Zr2TiCu (P4/mmm, #123), (110) slab, 6.5 Å film; GGA-PBEsol; work function: 3.89 eV
Sc3CuO (Cmcm), (110) surface, 12.5 Å film; HSE; work function: 3.14 eV
MoVS3Se, I substitutional on S (site 2 of 3) in a sheet, 8.33% I; HSE (remark: doubtful); work function: 6.06 eV
Ti2Si (P63/mmc), (10-10) surface, 7.6 Å film; LDA; work function: 4.24 eV
Ag4ZnIn2 (C2/m, #12), (100) slab, 11.9 Å film; SG4; work function: 3.87 eV
Y4BiTe3 (I4/mmm), (100) surface, 9.2 Å film; GGA-PBEsol; work function: 3.07 eV
RhZn (Pm-3m, #221), (110) slab, 6.3 Å film; r²SCAN+SOC; work function: 4.86 eV
Y2PdGe (Amm2, #38), (110) slab, 11.5 Å film; rMS-RPBEl; work function: 3.48 eV
TaAs2, slab cut parallel to the (101) plane, about 10 Å thick, with P for the outermost As; r²SCAN; work function: 5.21 eV
Zr3TaSi2 (Fmm2, #42), (110) slab, 4.5 Å film; r²SCAN; work function: 3.64 eV
LaScAgGa, slab cut parallel to the (110) plane, about 13 Å thick, with Sn for the outermost Ga; GGA-PBEsol; work function: 3.27 eV
La2SbSe (R-3m, #166), (11-20) slab, 6.6 Å film; vdW-DF-cx; work function: 3.01 eV
Hf4O, slab cut parallel to the (010) plane, about 14 Å thick; rev-vdW-DF2; work function: 3.58 eV
Y5SiSe4 (I4/m, #87), (100) slab, 4.5 Å film; GGA-PBEsol; work function: 2.90 eV
Sc2TiNbGe2 (P-4m2, #115), (001) slab, 14.6 Å film; TASK; work function: 2.08 eV
Ba3Ca, slab cut parallel to the (110) plane, about 14 Å thick, with Eu for the outermost Ba; GGA-PBEsol; work function: 2.61 eV
HfWS4 (P21, #4), (100) slab, 5.6 Å film; GGA-PBEsol; work function: 5.38 eV
Pt6Ga8Si (R-3, #148), (10-11) slab, 11.7 Å film; MS0; work function: 4.69 eV
Zr5RuFe4 (P4/mmm, #123), (101) slab, 12.4 Å film; r²SCAN (remark: doubtful); work function: 3.67 eV
HfGaAl (P4/nmm), (001) surface, 20.9 Å film; r²SCAN; work function: 4.16 eV
CoCuAl2 (Fm-3m, #225), (110) slab, 10.2 Å film; LDA; work function: 4.93 eV
UReB4 (Cmmm, #65), (010) slab, 9.3 Å film; r²SCAN+SOC; work function: 3.18 eV
TiMo2Al2, (100) film, about 10 Å thick (on the ordered crystal's own axes); GGA-PBEsol; work function: 4.34 eV
CrAl (Pnma, #62), (010) slab, 4.1 Å film; PBEsol+SOC; work function: 4.63 eV
Rh3BSn (I4/mcm), (100) surface, 8.6 Å film; GGA-PBEsol; work function: 4.45 eV
La8AgGa2 (C2/m), (100) surface, 18.1 Å film; GGA-PBEsol; work function: 2.98 eV
V3SiC (Cmcm, #63), (110) slab, 11.5 Å film; r²SCAN; work function: 3.75 eV
Au4Cu5Zn, slab cut parallel to the (100) plane, about 13 Å thick (on the ordered crystal's own axes), with Pt for the outermost Au; r²SCAN; work function: 4.90 eV
Ca6Zn5Ga (Cmmm, #65), (010) slab, 7.6 Å film; GGA-PBEsol; work function: 3.13 eV
Ta3Te4 (P63/m, #176), (0001) slab, 5.3 Å film; HISS; work function: 4.55 eV
La2Pd4P3 (I-4m2, #119), (100) slab, 4.2 Å film; mBEEF; work function: 3.90 eV
SrAgZn2In (Imm2, #44), (100) slab, 8.7 Å film; optPBE-vdW; work function: 3.60 eV